Simulation summary

## adsorbate-free Ru(0001), surface Ru atom (bonded to 9 Ru, and to N of the adsorbate; 0.1 Å above the adsorbate-free surface's top heavy atom) beside intact adsorbed SiMe3(NMe2), adsorbed at a surface density of 0.99 × 10¹⁴ per cm²
r²SCAN on r²SCAN+rVV10 geometries results
Bader charge of Ru (ground state): 0.07 e
Bader charge of Ru (with the core hole, counting its charge): -0.20 e